Calculated properties

| formula | symmetry | system | theory | remark | result | lab value |
|---|---|---|---|---|---|---|
| monoclinic sulfur mononitride | No. 14 | external pressure of 3 GPa | PBEsol+D4 | - | volume 13.6 Å³/atom | - |
| orthorhombic Sc2Co3PtAg2 | No. 69 | - | DFT (LDA) | doubtful: it includes the strain energy of another functional's geometry | formation energy -0.17 eV/atom | - |
| SrMgTe2 | R-3m | - | PET-OMAD-S (machine-learned potential) | - | lowest optical phonon at the zone centre (negative if imaginary) 82.71 cm⁻¹; mean lattice thermal conductivity at 300 K 2.603 W/(m K); lattice thermal conductivity across the c axis at 300 K 2.328 W/(m K); lattice thermal conductivity along the c axis at 300 K 3.154 W/(m K); mean lattice thermal conductivity at 300 K with a single isotope of each element 2.639 W/(m K) | - |
| ilmenite-type sodium manganese trichloride | - | (11-20) in-plane biaxial strain of +3% | hybrid DFT (HSE06) | - | calculated band gap 5.05 eV | - |
| orthorhombic Hf2MoN3 | No. 71 | - | DFT-PBEsol | - | elastic Debye temperature 451.9 K | - |
| tetragonal AuZn4 | No. 139 | - | PET-MAD-S 1.6 (machine-learned potential) | - | lowest optical phonon at the zone centre (negative if imaginary) 67.89 cm⁻¹ | - |
| tetragonal magnesium orthosilicate | No. 122 | - | DFT-PBEsol | - | static dielectric constant 9.5 | Mg2SiO4 (forsterite, orthorhombic, Pnma): static permittivity 6.2 |
| Zn2SeSF2 | P1 | - | hybrid DFT (HSE06) | doubtful: it includes the strain energy of another functional's geometry | energy of mixing from ZnSeF and ZnSF in the C2 structure 4.270 meV/atom | - |
| orthorhombic Ti2TaAl9 | No. 69 | - | DFT-PBEsol | - | calculated band gap 0.00 eV | - |
| tetragonal Rb2CaCl4 | No. 139 | - | DFT-PBEsol | - | hole mass (harmonic mean over directions) 2.494 m_e; shear modulus (Hill average) 9.37 GPa; Young's modulus (Hill average) 24.34 GPa; elastic constant C11 46.50 GPa; elastic constant C12 4.95 GPa | - |
| rhombohedral FeF3 | R-3c | - | LAK | not the ground state; doubtful: it includes the strain energy of another functional's geometry | formation energy -2.78 eV/atom | formation enthalpy -1041.8 kJ/mol (D0_12, 298 K) |
| orthorhombic Cu2MnZrSe4 | No. 42 | - | hybrid DFT (HSE06) | - | calculated band gap 2.13 eV | - |